Task: estimate the PBEsol result for ordered Mg0.5Zn0.5O in No. 156.
Answer: lowest optical phonon at the zone centre (negative if imaginary) 131.1 cm⁻¹ and mean electronic relative permittivity 3.802

Q: What does PBE give for an isolated sheet of ZrTe2?
A: The lowest optical phonon at the zone centre (negative if imaginary) is 94.85 cm⁻¹.

Q: What does PBEsol give for ordered Sn0.125Si0.875 in No. 215 (+1% strain applied along the [110] axis)?
A: The lowest optical phonon at the zone centre (negative if imaginary) is 90.20 cm⁻¹.

Q: What does r2SCAN give for Cs2PdF6 in No. 225?
A: The lowest optical phonon at the zone centre (negative if imaginary) is 64.86 cm⁻¹.

Q: What does PET-OMAD-S (machine-learned potential) give for Mg3S2Se in No. 156?
A: The lowest optical phonon at the zone centre (negative if imaginary) is 47.38 cm⁻¹.

Task: estimate the MACE-MPA-0 (machine-learned potential) result for Ge3C in P3m1.
Answer: lowest optical phonon at the zone centre (negative if imaginary) 51.01 cm⁻¹

Q: What does PBEsol give for LuCuNI in No. 156?
A: The lowest optical phonon at the zone centre (negative if imaginary) is 49.14 cm⁻¹.

Q: What does PBEsol give for Li2CdGe in Fm-3m?
A: The lowest optical phonon at the zone centre (negative if imaginary) is 93.90 cm⁻¹.

Task: estimate the PET-MAD-S 1.6+D3(BJ) (machine-learned potential) result for Sb2Se2Te in No. 166 (+2% isotropic strain within the (0001) plane).
Answer: lowest optical phonon at the zone centre (negative if imaginary) 57.94 cm⁻¹

Q: What does PBE give for CaAgAs in No. 189?
A: The lowest optical phonon at the zone centre (negative if imaginary) is 71.34 cm⁻¹.

Task: estimate the rigid-ion Morse (force field) result for TiSiO4 in No. 109.
Answer: lowest optical phonon at the zone centre (negative if imaginary) -48.76 cm⁻¹

Task: estimate the EAM (force field) result for Zr2AgNi in P4/mmm (remark: doubtful: it relaxed to a cell whose proportions differ from the given one's by over 8%).
Answer: lowest optical phonon at the zone centre (negative if imaginary) 105.2 cm⁻¹

Task: estimate the PBE result for GaAlSb2 in R3m.
Answer: lowest optical phonon at the zone centre (negative if imaginary) 45.48 cm⁻¹

Q: What does PBE give for a sheet of InSbSTe2?
A: The lowest optical phonon at the zone centre (negative if imaginary) is 23.50 cm⁻¹.

Task: estimate the SevenNet-l3i5 (machine-learned potential) result for Mg2GeZnO4 in No. 99.
Answer: lowest optical phonon at the zone centre (negative if imaginary) 61.66 cm⁻¹

Q: What does PET-OMAD-S (machine-learned potential) give for 4H-Ge (-4.5% biaxial strain parallel to (0001), zero out-of-plane strain)?
A: The lowest optical phonon at the zone centre (negative if imaginary) is 41.55 cm⁻¹.

Task: estimate the MACE-MPA-0 (machine-learned potential) result for InB3N4 in P-43m.
Answer: lowest optical phonon at the zone centre (negative if imaginary) 232.6 cm⁻¹

Task: estimate the MACE-MPA-0 (machine-learned potential) result for Ag3Ni3Sn2 in No. 187.
Answer: lowest optical phonon at the zone centre (negative if imaginary) 68.59 cm⁻¹

Task: estimate the SevenNet-0 (machine-learned potential) result for PtCoNi2Si8 in No. 8.
Answer: lowest optical phonon at the zone centre (negative if imaginary) 35.42 cm⁻¹

Task: estimate the PET-OMat-S (machine-learned potential) result for Mn3Ga in No. 223.
Answer: lowest optical phonon at the zone centre (negative if imaginary) 119.6 cm⁻¹

Q: What does MACE-MPA-0 (machine-learned potential) give for LaNbC2 in No. 123 (using the ScNbC2 cell parameters)?
A: The lowest optical phonon at the zone centre (negative if imaginary) is 86.55 cm⁻¹.

Q: What does SevenNet-l3i5 (machine-learned potential) give for Mn2Co4HgGe in R-3m?
A: The lowest optical phonon at the zone centre (negative if imaginary) is 63.13 cm⁻¹.

Task: estimate the PET-OMat-S (machine-learned potential) result for CoCu in No. 65.
Answer: lowest optical phonon at the zone centre (negative if imaginary) -70.89 cm⁻¹

Task: estimate the PBEsol result for rock-salt KF (+1% strain applied along the [001] axis).
Answer: lowest optical phonon at the zone centre (negative if imaginary) 166.8 cm⁻¹, mean electronic relative permittivity 2.014, long-wavelength refractive index (mean over directions) 1.419 and birefringence (extraordinary less ordinary index) -0.004
When unstrained KF (Fm-3m) is measured, the electronic permittivity is 1.86 (low temperature). When unstrained KF (rock-salt, Fm-3m) is measured, the refractive index is 1.3629 (at 589 nm).